crystal & space group & method & result \\
\hline
orthorhombic Sc$_5$Si$_2$S$_3$ & Pmmn, #59 & r²SCAN & r2SCAN resistivity of a square wire of width 8 nm at 300 K, including any spin-orbit correction 41.1 micro-ohm cm; τ$_{Drude}$ (300 K, r2SCAN, SOC-corrected where applicable) 6.9 fs; phonon-limited resistivity at 77 K from the Ziman formula (r2SCAN, including any spin-orbit correction) 8.28 micro-ohm cm; r2SCAN plasma frequency 3.69 eV; temperature coefficient of the phonon-limited resistivity at 300 K (r2SCAN, with any spin-orbit correction) 0.365 % per K; r2SCAN electrical resistivity anisotropy ratio (max/min, including any SOC correction) 4.09 \\
rhombohedral Ba$_2$OS & R-3m, #166 & r²SCAN+rVV10 & density ρ 5.11 g/cm³; ΔE vs. competing phases 85 meV atom⁻¹; E$_{coh}$ 5.15 eV atom⁻¹ \\